Computed values

## aluminum arsenide (F-43m), Si on As's site at the antiphase boundary on (110), after a lateral shift from the ideal structure, charge state -1
r²SCAN results
distance from Si to its nearest atom (on the site nearest the fault plane): 2.403 Å
distance from Si to its nearest atom (far from the fault): 2.4 Å

## copper dialuminide (I4/mcm), free-standing 1.48 nm diameter [110] nanowire, 102 atoms per unit cell, composition Al68Cu34, T = 300 K, transport along the wire axis
r²SCAN results
remark: not checked against measurements; the k-mesh may miscount a channel
ballistic conductance: 11.5 G₀
ballistic conductance per cross-sectional area: 0.518 ×10¹⁵ S/m²
ratio to the bulk's ballistic conductance per area: 0.592
ratio to the bulk's conductivity (at the same constant relaxation time): 0.234

## O2 adsorbed on Si0.5Ge0.5(100)-(2×1), with one H on each dimer atom, coverage 0.82 per nm², reacted: 2 of its O on 1 Si, inserted into a surface bond, and in the surface 1 Si-Si bond opened
r²SCAN+rVV10 results
remark: not checked against measurements; one random arrangement of the alloy; other products may be lower
reactive adsorption energy from the gas (negative if exothermic): -2.07 eV

## free pair of neutral cobalt and molybdenum atoms, in the lowest electronic state located
scalar-relativistic r²SCAN results
energy of the next electron configuration found above the lowest (1 Å apart): 0.31 eV
energy of the next electron configuration found above the lowest (1.1 Å apart): 0.16 eV
energy of the next electron configuration found above the lowest (1.2 Å apart): 0.01 eV
energy of the next electron configuration found above the lowest (1.3 Å apart): 0.10 eV
energy of the next electron configuration found above the lowest (1.4 Å apart): 0.11 eV
energy of the next electron configuration found above the lowest (1.5 Å apart): 0.13 eV